First-principles data

clausthalite (PbSe), Znᵢ / HSE06 + a hydrogenic model with r2SCAN's band mass (remark: a lower state may be missing; spin-orbit coupling matters here, and is left out; this method missed its lab check) / (+2/+1) CTL above the VBM: 0.72 eV / (+2/+1) CTL below the CBM: 0.00 eV / (+1/0) CTL above the VBM: 0.72 eV / (+1/0) CTL below the CBM: 0.00 eV
amorphous multicomponent oxide with In, Ga and Zn cations in a mole ratio of 1:1:2, Ga atom (bonded to 4 O; 3.04 Å from the defect) at interstitial H (charge -1; as a hydroxyl; nearest metals Zn at 2.4 Å, Zn at 2.5 Å, Zn at 2.5 Å, Ga at 2.5 Å and Zn at 2.9 Å) / r²SCAN (remark: not checked against measurements; a learned potential made the glass; it may ionize in a larger cell; metals trap two of the electrons, and in HSE06 such forms are almost never as stable as charge +1; without the cell's charged background, about 0.2 eV higher per unit of positive charge; with the core hole its sign may differ) / Ga 1s BE shift (initial state only) vs. mean Ga BE of the defect-free film: 0.23 eV / Ga 1s binding energy shift in the initial-state approximation, relative to the same atom without the defect: 0.19 eV
amorphous Ga-Zn oxide (Ga:Zn = 1:2), O atom (bonded to 1 Ga and 2 Zn; 1.71 Å from the defect) at interstitial H (charge -1; as a hydroxyl; nearest metals Zn at 2.4 Å, Zn at 2.4 Å, Zn at 2.4 Å, Zn at 2.7 Å and Ga at 2.9 Å) / LAK on r2SCAN geometries (remark: such values missed their lab check; a learned potential made the glass; it may ionize in a larger cell; metals trap two of the electrons, and in HSE06 such forms are almost never as stable as charge +1; includes a lasting rearrangement of the glass) / ¹⁷O quadrupole coupling constant (C_Q): 2.89 MHz
the aqueous equilibrium [Ca(C4H4O6)(H2O)5] ⇌ [Ca(C4H4O6)(OH)(H2O)4]⁻ + H⁺, ligand, in any protonation state: L-tartrate / ωB97M-V/SMD//B3LYP-D4 with no outer waters and a literature proton hydration energy (remark: this method missed its lab check; the method's mean absolute error on like measurements is 4.1 log units) / acid ionization constant (pK_a) at 25 °C: 15.3 / ΔG°_rxn(25 °C): 87.2 kJ/mol